When InLu5N6 in C2/m is calculated with HSEsol, the theoretical min. direct gap is 2.427 eV.